Computed values

| crystal | system | functional | remark | initial-state Zn 1s binding-energy shift (relative to its element's mean in the defect-free film) [eV] | initial-state Zn 1s binding-energy shift (relative to the same atom without the defect) [eV] |
|---|---|---|---|---|---|
| amorphous indium-zinc oxide (1:2 In:Zn) | Zn atom (bonded to 4 O; 3.77 Å from the defect) at an O vacancy holding two H (charge +2; as one H on metal and a hydroxyl; the missing O was bonded to 2 In and 2 Zn; nearest metals In at 2.1 Å, Zn at 2.1 Å, Zn at 2.4 Å, In at 2.8 Å and Zn at 3.0 Å) | r2SCAN | not checked against measurements; a learned potential made the glass; without the cell's charged background, about 0.2 eV higher per unit of positive charge; with the core hole its sign may differ | -0.01 | 0.19 |
| amorphous In-Ga-Zn-O (In:Ga:Zn = 1:1:4) | Zn atom (bonded to 4 O; 2.33 Å from the defect) at an O vacancy with one H 3.6 Å away (charge -1; as H on metal; the missing O was bonded to 2 In and 2 Zn; the metals nearest to the vacant site are In at 1.8 Å, In at 2.1 Å, Zn at 2.3 Å, Zn at 2.4 Å and In at 3.5 Å) | r2SCAN | not checked against measurements; a learned potential made the glass; it may ionize in a larger cell; metals trap two of the electrons, and in HSE06 such forms are almost never as stable as charge +1; without the cell's charged background, about 0.2 eV higher per unit of positive charge; with the core hole its sign may differ | 0.63 | 0.29 |